Calculated properties

With DFT (PBE), we obtain for Bi substituting for As (next to 4 Ga) in Ga3AlAs4 in Amm2 (1 in 16) a substitution energy of 1.15 eV.
Calculations on Hg substituting for In (site 2 of 2) in In2GaSb3 in P3m1 (1 in 8) with DFT (PBEsol) yield a substitution energy of 0.54 eV.
With DFT (PBE), we obtain for In substituting for Sn in SnGe$_{4}$C in No. 156 (1-in-4 replacement) (remark: doubtful: it includes the strain energy of another functional's geometry) a substitution energy of -0.07 eV.
With DFT (r2SCAN), we obtain for Pb substituting for In in Sc$_{3}$InGa$_{2}$N$_{6}$ in No. 8 (1-in-4 replacement) (remark: doubtful: it includes the strain energy of another functional's geometry) a substitution energy of 3.10 eV.
With MACE-MPA-0 (machine-learned potential), we obtain for Zn substituting for Ga in InGaO$_{3}$ in No. 148 (1-in-8 replacement) a substitution energy of 2.01 eV.
With DFT (PBE), we obtain for Sc substituting for Hf in rock-salt HfC in No. 225 (1-in-16 replacement) (remark: doubtful: it includes the strain energy of another functional's geometry) a substitution energy of 0.97 eV.
With DFT-LDA, we obtain for Bi substituting for Te (site 1 of 4) in ZrGeTe4 in Cmc21 (1 in 24) (remark: doubtful: it includes the strain energy of another functional's geometry) a substitution energy of 0.68 eV.
With DFT (PBEsol), we obtain for Bi substituting for As in Nb$_{2}$CAs MAX phase (1-in-8 replacement) a substitution energy of 2.30 eV.